Calculated properties

When pentakis(dimethylamido)tantalum adsorbed on amorphous SiO2 with a methylated surface, used as a model of SiOCH, having 2.8 Si-CH3 and 1.4 OH per square nanometer (1.45 nm² supercell, gas pressure 10 Pa) is calculated with transition-state theory on HSE06-D3(BJ)//r²SCAN+rVV10 (remark: not checked against measurements; one patch of a glass that a learned potential made; the slab may have a lower form), the log10 of the fractional coverage of physisorbed or chemisorbed intact molecules in equilibrium with the gas at 250 °C, not counting reactions is -6.6.